First-principles data

Calculations on Mg in Al25Ga5In6N36 with HSE06 with charge correction, and PBE+U band edges corrected to HSE06 yield a level above the valence edge of 0.3414 eV and a luminescence energy of 2.69 eV.
Calculations on InOBr in Pmmn with HSE06+D3 yield a calculated band gap of 3.41 eV.
Calculations on MnBr2 in P-3m1 with r2SCAN+rVV10 yield a formation energy of -1.22 eV per atom. In the lab, it shows a formation enthalpy of -92 kcal/mol (298 K, from Mn(s) and liquid Br2, evaluated from literature data).
Calculations on Zr2PTe2 in P-3m1 with r2SCAN yield a formation energy of -1.28 eV per atom.
With learned potential, on a structure that it relaxed and DFT didn't, we obtain for the (102) surface of YCuAs2 in P4/nmm an adsorption energy of H by a learned potential, on a structure that it relaxed and DFT didn't of -0.19 eV, an adsorption energy of CH3 by a learned potential, on a structure that it relaxed and DFT didn't of 0.39 eV and an adsorption energy of H less that of CH3 by a learned potential, on a structure that it relaxed and DFT didn't of -0.57 eV.
Calculations on Hf3Cu3Sn3Sb in R3c with HSE06 yield a calculated band gap of 0.00 eV.
Calculations on Au on Pd(100) at +2% strain, at 350 K and 0.1 ML/s with PBE hop and exchange barriers with kinetic Monte Carlo yield an atoms swapped into the seed of 0.2 %.
With r2SCAN+U, we obtain for NaTaMoO6 in Ima2 a net magnetic moment of 0.00 μB per atom.
With vdW-DF3-opt2, we obtain for SrIBr in Pnma a volume of 32.6 Å³ per atom.
Calculations on LaMn2O6 in P-31m with r2SCAN+U yield a formation energy of -2.30 eV per atom.
With r2SCAN, we obtain for Ni3GaSb in P-6m2 a volume of 13.8 Å³ per atom.
With r2SCAN, we obtain for Pt5SnP in P4/mmm a density of 16.80 g/cm³, an energy above competing phases of 19 meV/atom, a cohesive energy of 5.42 eV/atom and a states at Fermi level of 0.33 per eV per atom.
With the study of a defect (r2SCAN, against HSE06's band edges), we obtain for interstitial H in LiSmS2 in R-3m a defect's formation energy in mid-gap, under the growth that favours it of 1.12 eV.
Calculations on Ti4Cd5N3 in P-3m1 with r2SCAN yield a volume of 14.8 Å³ per atom.
Calculations on LaLu7Ir8 in P4/mmm with r2SCAN yield a volume of 19.0 Å³ per atom.
Calculations on InAs under −1% strain with PBEsol yield an energy above the binaries of 0.0 meV per atom.